RuCo2Pt5Ni2 (P2/m); SevenNet-0 (machine-learned potential); polycrystalline shear modulus in the Voigt-Reuss-Hill approximation: 62.56 GPa; isotropic Young's modulus in the Voigt–Reuss–Hill (VRH) scheme: 171.2 GPa; Voigt-Reuss-Hill Poisson ratio ν_VRH: 0.368; polycrystalline longitudinal sound velocity: 4.349 km s⁻¹; polycrystalline transverse sound velocity: 1.985 km s⁻¹; Debye characteristic temperature from elastic data: 278.2 K
Mn2NiIn3 (P4/mmm); LDA; net magnetic moment μ: 0.90 μB/atom
Co3RuNi4Si4 (P-1), (100) plane strained biaxially by -2%; r2SCAN; near-Fermi-level density of states (DOS, window half-width ≈ 0.4 eV): 0.737 states/eV per atom; E_strain: 9.287 meV per atom; ⟨σ∥⟩ (tension positive): -6.810 GPa
COSe (R3m), +4.5% biaxial strain in the (10-10) plane, other dimensions held; HSE06+D3; lowest zone-centre optic mode frequency (negative when imaginary): 61.65 cm-1